- Zn4S3Te (P3m1): Stillinger-Weber (force field) incompressibility 107 GPa